When the reaction O-Sn(NMe2)3* → O-SnH(NMe2)2* + MeN=CH2 (β-hydride elimination; following O-H* + Sn(NMe2)4 → O-Sn(NMe2)3* + HNMe2; the grafted Sn is bonded to one O of the surface) on SiO2(101) surface (α-cristobalite) bearing 4.9 OH/nm² as single silanols (surface supercell of 1.63 nm²) is calculated with rev-vdW-DF2//r²SCAN+rVV10 (remark: not checked against measurements), the activation barrier is 2.08 eV. When the etch step (*Si)2(*SiH)Si(CH3) + HF(g) → (*Si)2SiF(CH3) + *SiH2 (HF breaking the Si-Si dimer bond) on Si(100)(2×1) with two H atoms per dimer (one on each Si) (in-plane cell area of 1.18 nm²) is calculated with HSE06-D3(BJ)//r²SCAN+rVV10 (remark: r2SCAN+rVV10 missed its lab check on barriers), the activation barrier (from the adsorbed state) is 1.73 eV, the transition-state energy (relative to the separated reactants) is 1.56 eV and the reverse barrier is 2.58 eV. When the reaction SiH3Me → SiH2Me* + H* (opening one of the surface's Si-Ge bonds; SiH3Me = methylsilane) on 2×1 reconstruction of the Si0.5Ge0.5 (100) surface terminated with one hydrogen per dimerized atom (supercell area of 1.22 nm²) is calculated with rev-vdW-DF2//r²SCAN+rVV10 (remark: r2SCAN+rVV10 missed its lab check on barriers; one random arrangement of the alloy), the activation barrier (from the adsorbed state) is 1.82 eV and the transition-state energy (relative to the separated reactants) is 1.57 eV. We ran optB88-vdW//r²SCAN+rVV10 on the reaction Ru(dmbd)(CO)2* + H2 → Ru(dmbd)(CO)2(H2) (which leaves the surface) on β-Si3N4(0001) with 6.0 OH and 6.0 NH per nm², carrying the product of Ru(dmbd)(CO)3 → Ru(dmbd)(CO)2* + CO (1.50 nm² cell) (remark: not checked against measurements; the saddle may be that of another motion; the slab has a lower form) and found that its activation barrier (from the adsorbed state) is 0.48 eV and its transition-state energy (relative to the separated reactants) is 0.37 eV.